Computed values

## NiSi (Pnma), randomly placed Zr atoms on Si sites, 12.0 per 100 lattice sites, or 24% of the Si sites
DFT-PBEsol results
remark: the lattice partly rebuilt itself on relaxing; a cell changed shape, which a film might not allow; not fully relaxed
shortest distance from Zr to the nearest Zr: 3.05 Å
shortest distance from Zr to the nearest Si: 2.62 Å
shortest distance from Zr to the nearest Ni: 2.42 Å
shortest distance from Si to the nearest Si: 2.37 Å
shortest distance from Si to the nearest Ni: 2.14 Å
shortest distance from Ni to the nearest Ni: 2.32 Å

## cyclo[CH2CH2CH2CHCH] adsorbed on Al-terminated Ni2Al3(10-11)
rev-vdW-DF2 results
zero-point energy change on adsorption: -0.01 eV
net Bader charge on the adsorbate: -1.38 e
work function change on adsorption (one adsorbate per 1.21 nm²): 0.02 eV
highest harmonic wavenumber of the adsorbate: 2975 cm-1

## hydroxylated monoclinic HfO2(-111), with 2.3 terminal OH, 2.3 bridging OH and 2.3 H2O per nm², reacted NF3 (split into FNO (with O from the slab, with no bond to the surface) and 2 × F (on Hf)), coverage 0.76 per nm²
r2SCAN on r2SCAN+rVV10 geometries results
remark: other products may be lower
shift of the vacuum level by the adsorbate (relative to the adsorbate-free surface): 0.36 eV

## N2/α-cristobalite SiO2(101) with 4.9 F nm⁻², coverage 0.61 per nm², intact
ωB97M-V//r2SCAN+rVV10 results
remark: not checked against measurements
adsorption energy (negative if bound): -0.14 eV